Calculated properties

| Compound | Space group | Case | Method | Result |
|---|---|---|---|---|
| InP3 | R-3m | (0001) surface | RPBE | vacuum work function 5.1 eV |
| CoIn7As8S32 | I-4 | - | r²SCAN+rVV10 | cell volume per atom 25 Å^3/atom |